DFT results

B2 TiCu [Pm-3m] by revTPSS → magnetization M 0.45 μB/atom
Hg2AsCl [R3m, rhombohedral] by PBE → DOS within ~0.2 eV of EF 0.165 states/eV per atom, mean Fermi speed 2.951 10⁵ m/s
BiSbTe3, sheet, isotropic in-plane strain of +3% by PBEsol (remark: without LO-TO splitting) → highest Γ-point phonon frequency 157 1/cm
MgSiO3 [Pnma, orthorhombic] by LDA (remark: doubtful: it includes the strain energy of another functional's geometry) → total energy with respect to the P21/c structure 95.75 meV/atom
MoSSe [P-6m2, hexagonal], -2.4% isotropic strain within the (0001) plane by GFN1-xTB (tight binding) (remark: doubtful: it relaxed to a cell whose proportions differ from the given one's by over 8%) → strain energy 12.04 meV/atom, avg. in-plane stress (+ = tension) -4.413 GPa
Na2YAuBr6 [Fm-3m], on the lattice of Na2YAuCl6 by PBE → calculated bandgap energy 1.58 eV
SrBi [Cmcm, orthorhombic] by revPBE → calculated bandgap energy 0.00 eV
ordered Sn0.5Ge0.25Si0.25 [Cm, monoclinic], +1.6% uniaxial deformation along [100] by GFN1-xTB (tight binding) → strain energy 1.560 meV/atom, axial stress under uniaxial loading (tensile positive) 1.116 GPa
CaZn2 [P6/mmm] by LDA → DOS within ~0.4 eV of EF 0.600 states/eV per atom
MgZn5O6 [Cm, monoclinic], (001)-plane biaxial strain: +2.4%, cell clamped out of plane by MACE-MPA-0 (machine-learned potential) → strain energy 12.32 meV/atom, avg. in-plane stress (+ = tension) 6.237 GPa
LiMoP2O8 [P21/c, monoclinic] by CHGNet 0.3.0 (machine-learned potential) → atomic volume 12.7 Å³/atom
Cd2Zn3S3Te2 [R3m], +1% biaxial strain in the (11-20) plane by PBEsol → strain energy 1.125 meV/atom, avg. in-plane stress (+ = tension) 0.896 GPa